TaW5 [Cmmm]; LDA (remark: without LO-TO splitting); top optical phonon 221 cm⁻¹
Ba2CrVSO5 [I4mm], in the Ba2CrNbSO5 lattice; GGA-PBEsol (remark: without LO-TO splitting); top optical phonon 570 cm⁻¹